SiO2-on-silicon system with (001) substrate orientation, O atom (bonded to 2 Si at 1.64 Å with an angle of 154°; 3.8 Å from the defect's centre; 0.3 Å into the Si from the interface) at a Si dangling bond (backed by three Si, a model of the Pb1 centre) with added S (charge -1; at the interface) in a stack; PBEsol ΔSCF on HSE06 geometries (remark: atoms' shifts narrowly missed their lab check; one small model of the interface); E_B(O 1s, with defect) − E_B(O 1s, same atom without defect): -0.46 eV; initial-state O 1s binding energy shift relative to the same atom in the defect-free structure: -0.46 eV; O 1s ΔBE, final-state part (with defect minus without, same atom): 0.00 eV
sublimation Ga2(C5H9O2)2(C4H9)4(s) → Ga2(C5H9O2)2(C4H9)4(g) (C5H9O2 has SMILES [O-]CC1CCCO1, C4H9 has SMILES [CH2-]C(C)C), P-1 molecular crystal, 1 f.u. per primitive unit cell, hypothetical packing using the Al analogue as template; rev-vdW-DF2 (remark: this method missed its lab check on differences between like compounds; probably too high, as the crystal has no thermal expansion or disorder); ΔS_sub(298 K, 1 bar): 302 J/(mol K)
zinc-blende ZnS(110) with 1 ML of H2S (one per surface Zn), one-third dissociated into SH and H, band of the S-H stretch of hydrogen-bonded SH2 bonded to Zn (the higher in wavenumber of 2 such; one mode per cell), slab model with a cell area of 1.2 nm²; PBEsol (remark: not checked against measurements; rough, from few k-points); I_IR per cell (in-plane, x + y): 1800 km/mol
OH-terminated α-cristobalite SiO2(101) with 4.9 OH nm⁻² as single silanols, reaction O-AlMe2* + MeOH → O-AlMe(OMe)* + CH4 (co-reactant's ligand exchange; following O-H* + AlMe3 → O-AlMe2* + CH4; the grafted Al is bonded to one O and one OH of the surface), computational cell spanning 1.63 nm^2; transition-state theory on HSE06-D3(BJ)//r²SCAN+rVV10 with a CCSD(T) cluster correction (remark: r2SCAN+rVV10 missed its lab check on barriers); log10 k for the surface reaction of the adsorbed reactant (k in s⁻¹, 100 °C): 0.1; log10 k for the surface reaction of the adsorbed reactant (k in s⁻¹, 200 °C): 2.6; log10 k for the surface reaction of the adsorbed reactant (k in s⁻¹, 300 °C): 4.3; log10 k for the surface reaction of the adsorbed reactant (k in s⁻¹, 400 °C): 5.4
rutile (titania), Mo_Ti, spin state with total moment 0 μB for defect charge +2 and 1 μB for defect charge +1; HISS (remark: depends on the cell's size; the host also self-traps holes; such values missed their lab check); 0 K emission peak width (FWHM) for capture of a VBM hole by the +1 charge state: 0.50 eV
HCOO adsorbed on Mo(321) precovered with 10.8 F per nm², 1.11 nm² cell; RPBE//rev-vdW-DF2 (remark: the same calculation in rev-vdW-DF2 missed its lab check on clean surfaces); formation energy w.r.t. H2O(g) + CH4(g) + H2(g): 2.22 eV; adsorption energy difference from the bare surface (positive if weaker): 1.95 eV
a-InGaZnO (In:Ga:Zn = 3:1:1), O atom (bonded to 2 In and 1 Ga at 1.91 to 2.15 Å), no defects, quench #5; r²SCAN (remark: such values missed their lab check; a learned potential made the glass); ¹⁷O NMR quadrupolar coupling parameter C_Q: 5.50 MHz; η (EFG): 0.11
wurtzite AlN in P63mc, Hf on Al's site next to Y on Al's site, charge -1, spin 1, about Cs symmetry, nucleus: Al with 4 N at 1.88 to 1.90 Å, 5.44 Å from the atom with the most spin, mean of 2 alike; DD-PBE0 on HSE06 geometries; quadrupole coupling constant C_Q(²⁷Al): 1.96 MHz; site spin magnetisation (Voronoi-cell integration): 0.004 electrons